Computed values

Formula & Symmetry & Case & Functional & Result \\
\hline
Al4TeSeS2 & R3m & - & PET-MAD-S 1.6+D3(BJ) (machine-learned potential) & softest optical mode frequency at q = 0 (negative if unstable) 22.41 cm^-1 \\
AlOCl & Pmmn & - & rev-vdW-DF2 & softest optical mode frequency at q = 0 (negative if unstable) 120.1 cm^-1; mean κ_lat (T = 300 K) 18.65 W/(m·K); direction-averaged lattice contribution to the thermal conductivity at room temperature with every element isotopically pure 19.17 W/(m·K) \\
InGa2P2As & I-4m2 & P = 1.5 GPa & r2SCAN & softest optical mode frequency at q = 0 (negative if unstable) 73.34 cm^-1; mean κ_lat (T = 300 K) 37.99 W/(m·K); κL (⊥ c, 300 K) 41.24 W/(m·K); direction-averaged lattice contribution to the thermal conductivity at room temperature with every element isotopically pure 38.80 W/(m·K) \\
CoAl & P6/mmm & - & MACE-MPA-0 (machine-learned potential) & softest optical mode frequency at q = 0 (negative if unstable) 67.99 cm^-1 \\
SrMgAu2 & P4/mmm & - & PET-OMat-S (machine-learned potential) & softest optical mode frequency at q = 0 (negative if unstable) 49.16 cm^-1 \\
Ti3ReNi2 & P4/mmm & uniaxial strain ε = -3% along [100] & r2SCAN & softest optical mode frequency at q = 0 (negative if unstable) 99.56 cm^-1 \\
RuCu8 & I4/mmm & P = 12 GPa & PBEsol & softest optical mode frequency at q = 0 (negative if unstable) 158.4 cm^-1 \\
Sr2YBiO6 & C2/m & - & PBEsol & softest optical mode frequency at q = 0 (negative if unstable) 58.61 cm^-1; mean high-frequency relative permittivity 4.611; long-wavelength refractive index n∞ averaged over polarisation directions 2.147 \\